First-principles data

A sheet of TiSnS4 was studied in DFT-r2SCAN, where its ionisation energy equals 6.75 eV.